Computed values

crystal; space group; system; theory; remark; result
Au₃Zn; Cmce, no. 64; structure relaxed with r2SCAN, axes chosen so that a > b > c; r2SCAN + spin-orbit coupling; -; "a-axis ρ₀λ figure of merit in the constant-mean-free-path approximation 24.3 ×10⁻¹⁶ Ω m²; ρλ along the b axis at constant λ 18.3 ×10⁻¹⁶ Ω m²; product of bulk resistivity and electron mean free path for current along c, with constant mean free path 19.4 ×10⁻¹⁶ Ω m²; ρ·λ (constant-MFP model, with ρ taken as 3/Tr σ) 20.4 ×10⁻¹⁶ Ω m²"
CaNiN; P4₂/mmc, no. 131; -; RPBE; not checked against measurements; "a-axis ρ₀λ figure of merit in the constant-mean-free-path approximation 9.73 ×10⁻¹⁶ Ω m²; product of bulk resistivity and electron mean free path for current along c, with constant mean free path 386 ×10⁻¹⁶ Ω m²; ρλ averaged over directions at constant λ 14.4 ×10⁻¹⁶ Ω m²"
NbBe₁₂; I4/mmm, no. 139; at the r2SCAN equilibrium geometry; LAK; -; "a-axis ρ₀λ figure of merit in the constant-mean-free-path approximation 20.8 ×10⁻¹⁶ Ω m²; product of bulk resistivity and electron mean free path for current along c, with constant mean free path 10.9 ×10⁻¹⁶ Ω m²; ρ·λ (constant-MFP model, with ρ taken as 3/Tr σ) 15.9 ×10⁻¹⁶ Ω m²"
Y2Ni3Si5; Ibam; r2SCAN structure, axes c < a < b; hybrid DFT (HSE06); -; "a-axis ρ₀λ figure of merit in the constant-mean-free-path approximation 35.3 ×10⁻¹⁶ Ω m²; ρλ along the b axis at constant λ 22.6 ×10⁻¹⁶ Ω m²; product of bulk resistivity and electron mean free path for current along c, with constant mean free path 18.4 ×10⁻¹⁶ Ω m²; ρ·λ (constant-MFP model, with ρ taken as 3/Tr σ) 23.6 ×10⁻¹⁶ Ω m²"